Computed values

We ran DD-PBE0 on HSE06 geometries on Mg on Hf's site next to N on O's site in HfZrO4 [Pc] (polar orthorhombic phase, Hf and Zr in alternate (001) planes, charge +2, spin 1/2, on the O site with 2 Hf and 1 Zr at a mean 2.11 Å, about C1 symmetry, nucleus: Zr with 7 O at 2.09 to 2.29 Å, 3.02 Å from the atom with the most spin) (remark: the isotropic part is numerically unsure by about 3 MHz; the isotropic part lacks core polarization) and found that its isotropic ⁹¹Zr HFCC is -21.6 MHz.
When the nitrogen–titanium complex (NO–TiZr) in m-ZrO₂ (charge +2, spin 1/2, on the O site with 3 Zr at a mean 2.09 Å, about C1 symmetry, nucleus: Zr with 6 O at 2.05 to 2.27 Å and 1 N at 2.37 Å, 2.37 Å from the atom with the most spin) is calculated with PBEsol on HSE06 geometries (remark: hardly checked against measurements for such a metal; the isotropic part is numerically unsure by about 3 MHz; the isotropic part lacks core polarization), the isotropic ⁹¹Zr HFCC is 5.37 MHz.